DFT results

Ba2SrSn3O9 (space group P4/mmm, No. 123) by r²SCAN -> calculated bandgap energy 1.2 eV
ZrCo6Ge3Si3 (space group P-6m2, No. 187), biaxial ε∥ = +0.8%, (0001) plane by SevenNet-0 (machine-learned potential) -> mean atomic volume 13 Å³ per atom